[r²SCAN+rVV10] ZrSe2O6 [P-3m1]: hydrostatic bulk modulus = 24.3 GPa
[r²SCAN] Y2SiO4Se [Pbcm]: hydrostatic bulk modulus = 117 GPa
[r²SCAN+rVV10] NbBa3As3O [Pnma]: hydrostatic bulk modulus = 41.2 GPa
[r²SCAN] Nb4TiC4 [I4/m]: hydrostatic bulk modulus = 230 GPa